{"compound": "Ca2HfIr3", "space_group": "P63/mmc", "system": "(10-10) surface, 4.9 Å film", "method": "vdW-DF-C09", "electron work function [eV]": 2.23}
{"compound": "Fe3Pt2(001) slab", "space_group": "#139", "system": "t_film = 9.2 Å", "method": "TM", "electron work function [eV]": 4.46}
{"compound": "Te(110) slab", "space_group": "#221", "system": "t_film = 8.9 Å", "method": "DFT-PBEsol", "remark": "doubtful", "electron work function [eV]": 4.78, "measured": "Te (P3121): work function 4.73 eV (approximate, photoelectric threshold)"}
{"compound": "La3ZnIn2(11-20) slab", "space_group": "#164", "system": "t_film = 8.1 Å", "method": "DFT-PBEsol", "electron work function [eV]": 3.35}
{"compound": "In4GaAsSb4(100) slab", "space_group": "#119", "system": "t_film = 6.7 Å", "method": "DFT-PBEsol", "remark": "doubtful", "electron work function [eV]": 4.55}
{"compound": "Mg2InBi(100) slab", "space_group": "#59", "system": "t_film = 13.3 Å", "method": "DFT-r2SCAN", "remark": "doubtful: the cells may differ in a second way, such as a distortion that only some of them made, so their differences needn't come from the stated change", "electron work function [eV]": 3.82}
{"compound": "Ti3FeIr2(101) slab", "space_group": "#123", "system": "t_film = 5.6 Å", "method": "TASK", "electron work function [eV]": 3.08}
{"compound": "Ir3Co2(10-11) slab", "space_group": "#166", "system": "t_film = 6.9 Å", "method": "DFT-r2SCAN", "electron work function [eV]": 4.97}
{"compound": "IrGa2(10-10) slab", "space_group": "#189", "system": "t_film = 6.1 Å", "method": "DFT-PBEsol", "electron work function [eV]": 4.81}
{"compound": "Mo3MnGa2C2", "space_group": "P3m1", "system": "(11-20) surface, 7.5 Å film", "method": "DFT-HSE06", "electron work function [eV]": 4.00}
{"compound": "CaPdIn2", "space_group": "Cmcm", "system": "(001) surface, 15.5 Å film", "method": "r2SCAN+SOC", "electron work function [eV]": 4.15}
{"compound": "ZrCoC(10-10) slab", "space_group": "#189", "system": "t_film = 15.4 Å", "method": "HSE12s", "remark": "doubtful", "electron work function [eV]": 2.95}
{"compound": "Zr3Au2Zn4(001) slab", "space_group": "#12", "system": "t_film = 14.0 Å", "method": "DFT-r2SCAN", "electron work function [eV]": 4.21}
{"compound": "Pd2Al(001) slab", "space_group": "#62", "system": "t_film = 3.9 Å", "method": "DFT-HSE06", "remark": "doubtful", "electron work function [eV]": 4.50}
{"compound": "ZrTiSe2Te2", "system": "sheet", "method": "DFT-r2SCAN", "electron work function [eV]": 5.15}
{"compound": "Zr3TiAs4(11-20) slab", "space_group": "#156", "system": "t_film = 5.6 Å", "method": "DFT-PBEsol", "electron work function [eV]": 4.09}
{"compound": "BaAg2Al", "space_group": "R-3m", "system": "(11-20) surface, 11.4 Å film", "method": "DFT-PBEsol", "electron work function [eV]": 3.35}
{"compound": "ZrCu2Zn(110) slab", "space_group": "#225", "system": "t_film = 6.5 Å", "method": "HSE12s", "electron work function [eV]": 3.97}
{"compound": "CoCu4Al5", "space_group": "C2/m", "system": "(100) surface, 20.0 Å film", "method": "SG4", "electron work function [eV]": 4.08}
{"compound": "CoNi5", "space_group": "Cmmm", "system": "(010) surface, 10.4 Å film", "method": "r2SCAN+rVV10", "electron work function [eV]": 4.87}
{"compound": "NbPd2Al3(101) slab", "space_group": "#123", "system": "t_film = 14.1 Å", "method": "MS-PBEl", "electron work function [eV]": 4.34}
{"compound": "IrCuO4(110) slab", "space_group": "#109", "system": "t_film = 4.4 Å", "method": "DFT-PBEsol", "electron work function [eV]": 6.94}
{"compound": "ScInO(10-11) slab", "space_group": "#166", "system": "t_film = 11.8 Å", "method": "r2SCAN+D3(BJ)", "electron work function [eV]": 3.46}
{"compound": "Ru5Ni3", "space_group": "P-6m2", "system": "(11-20) surface, 6.6 Å film", "method": "DFT-PBEsol", "electron work function [eV]": 4.61}
{"compound": "CrMnRuSb(110) slab", "space_group": "#216", "system": "t_film = 8.6 Å", "method": "DFT-PBEsol", "remark": "doubtful", "electron work function [eV]": 4.45}
{"compound": "Ti8Al(001) slab", "space_group": "#139", "system": "t_film = 7.9 Å", "method": "DFT-r2SCAN", "electron work function [eV]": 3.91}
{"compound": "Co2ZnSi(110) slab", "space_group": "#123", "system": "t_film = 3.8 Å", "method": "DFT-r2SCAN", "electron work function [eV]": 4.82}
{"compound": "YZrAs", "system": "thin film exposing the (100) face, approximately 8 Å thick, indexed in the ordered unit cell, with Tb on the outermost Y sites", "method": "DFT-PBEsol", "electron work function [eV]": 3.36}
{"compound": "Ni8Cu3(100) slab", "space_group": "#12", "system": "t_film = 7.5 Å", "method": "DFT-r2SCAN", "electron work function [eV]": 4.65}
{"compound": "Sr2InSn(100) slab", "space_group": "#11", "system": "t_film = 6.2 Å", "method": "DFT-PBEsol", "electron work function [eV]": 3.09}
{"compound": "NaCl-type NpSb(001) slab", "system": "t_film = 9.2 Å", "method": "DFT-PBEsol", "electron work function [eV]": 3.88}
{"compound": "MgZrPdAg(110) slab", "space_group": "#216", "system": "t_film = 13.9 Å", "method": "DFT-r2SCAN", "electron work function [eV]": 3.83}